{"compound": "4H-SiC", "space_group": "P63mc", "system": "As on C's site, 4H polytype, hexagonal (h) C site, charge +1, no free-carrier scattering, 1e20 defects/cm³", "method": "PBEsol (partly with r²SCAN force constants) + T-matrix and Boltzmann transport", "remark": "the same calculation in r2SCAN missed its lab check on dopants that give free carriers", "average phonon-defect scattering rate at 2 THz due to the mass difference only [ns⁻¹]": 0.48, "average phonon-defect scattering rate at 3 THz due to the mass difference only [ns⁻¹]": 3.2, "average phonon-defect scattering rate at 4 THz due to the mass difference only [ns⁻¹]": 16, "average phonon-defect scattering rate at 6 THz due to the mass difference only [ns⁻¹]": 240, "average phonon-defect scattering rate at 8 THz due to the mass difference only [ns⁻¹]": 87, "average phonon-defect scattering rate at 12 THz due to the mass difference only [ns⁻¹]": 67}
{"compound": "diamond (carbon)", "system": "Ba at a substitutional site (Ba_C), neutral, 1e20 defects/cm³", "method": "r²SCAN + T-matrix and Boltzmann transport", "remark": "this method missed its lab check", "average phonon-defect scattering rate at 4 THz due to the mass difference only [ns⁻¹]": 9.7, "average phonon-defect scattering rate at 6 THz due to the mass difference only [ns⁻¹]": 270, "average phonon-defect scattering rate at 8 THz due to the mass difference only [ns⁻¹]": 640, "average phonon-defect scattering rate at 12 THz due to the mass difference only [ns⁻¹]": 92, "average phonon-defect scattering rate at 16 THz due to the mass difference only [ns⁻¹]": 58, "average phonon-defect scattering rate at 24 THz due to the mass difference only [ns⁻¹]": 76}